DFT results

| Formula | Method | Remark | Result |
|---|---|---|---|
| I-42d copper aluminum disulfide (110)/C2/m arsenic telluride (201) heterojunction | r²SCAN+rVV10 with HSE06 band edges | - | valence offset (film less substrate) -0.389 eV; conduction offset (film less substrate) 2.08 eV |
| P63/mmc C(0001) on Cc Cu2SiS3(010) | r²SCAN+rVV10 | - | shortest distance across 3.23 Å; interface dipole -0.355 eV |
| stack of two MoCl3 monolayers | r²SCAN+rVV10 | this method failed a lab check: normal stiffness | normal stiffness 49.6 GPa/nm |
| monolayer PdSe2 on Bi(01-12) | r²SCAN+rVV10 with HSE06 band edges | this method failed a lab check: a barrier's change between two contacts, against spectra | electron barrier 0.662 eV; hole barrier 1.58 eV |
| Im-3m vanadium (110) on top of I4/mmm barium orthostannate (001), coincidence cell 2 | r²SCAN+rVV10 | this method failed a lab check: work of separation | work of separation 1.15 J/m² |
| Pnma titanium monosilicide (001) on top of P63/mmc rhenium (0001) | r²SCAN+rVV10 | - | work of separation 4.22 J/m²; shortest distance across 2.42 Å; contact potential -1.14 eV |
| Im-3m lithium (100) on top of Pnma cobalt monoboride (210) | r²SCAN+rVV10 | - | work of separation 2.51 J/m²; shortest distance across 2.13 Å; contact potential -2.41 eV |
| P4/nmm zirconium monosulfide (001) contact to P-3m1 Ge2As2Te5 (0001) | r²SCAN+rVV10 with HSE06 band edges | this method failed a lab check: a barrier's change between two metals on one substrate | electron barrier -0.0481 eV; hole barrier 0.500 eV |